Calculated properties

Q: What does HSE06 give for the oxygen–tantalum complex (O_i–Ta_Zr) in monoclinic zirconia?
A: The binding energy (positive if they attract) (Ta_Zr(+1) + O_i(+1) → Ta_Zr–O_i(+2)) is -0.17 eV and the binding energy (positive if they attract) (Ta_Zr(+1) + O_i(-2) → Ta_Zr–O_i(-1)) is 0.43 eV.

Q: What does r²SCAN give for Sc on Hf's site next to Si on Hf's site in monoclinic HfO2 (P21/c)?
A: The binding energy (positive if they attract) (Sc_Hf(-1) + Si_Hf(+1) → Sc_Hf–Si_Hf(0)) is 0.57 eV, the binding energy (positive if they attract) (Sc_Hf(-1) + Si_Hf(0) → Sc_Hf–Si_Hf(-1)) is 0.26 eV and the binding energy (positive if they attract) (Sc_Hf(-1) + Si_Hf(-1) → Sc_Hf–Si_Hf(-2)) is 0.15 eV.

Q: What does HSE06 give for the sodium–magnesium complex (Na_i–Mg_Si) in alpha-quartz silica (P3221, trigonal) (remark: the host may rearrange around Na_i(-1))?
A: The binding energy (positive if they attract) (Fermi level at the conduction band's bottom) is 0.40 eV.

Task: estimate the r²SCAN result for the nitrogen–indium complex (N_i–In_Ga) in gallium nitride (remark: In_Ga–N_i(-1) is lower with its parts further apart).
Answer: binding energy (positive if they attract) (In_Ga(0) + N_i(-1) → In_Ga–N_i(-1)) -0.24 eV